Simulation summary

Formula  Symmetry  Method  Bulk modulus [GPa]
Ta2NbMo13  P4/mmm  MACE-MPA-0 (machine-learned potential)  305